DFT results

| Crystal | System | Functional | Remark | Fermi level above the conduction band edge (undoped host with as many electrons in rigid bands) [eV] | Density of states at the Fermi level (undoped host with as many electrons in rigid bands) [per eV per cm³] |
|---|---|---|---|---|---|
| GaAlAs₂ (space group P-4m2) in which S replaces 3.12% of the As atoms (6.8×10²⁰ cm⁻³) | neutral dopants arranged periodically in an ordered alloy, fixed undoped r2SCAN cell, without spin-orbit interaction | HSE06 on r2SCAN geometries | not checked against measurements | 0.400 | 4.9e+21 |